formula  space group  case  method  average DOS within approximately ±0.2 eV of the Fermi level [states/eV per atom]
BaSrHg2Sb2  P-3m1, no. 164  under 6 GPa pressure  LAK  0.291